NiCd3 (Pm-3m) / DFT-PBE / C44: 45.17 GPa / Hill-averaged Poisson ratio: 0.366 / polycrystalline P-wave velocity: 3.830 km/s / shear sound speed (polycrystalline): 1.759 km/s / elastic-constant Debye temperature TD: 226.8 K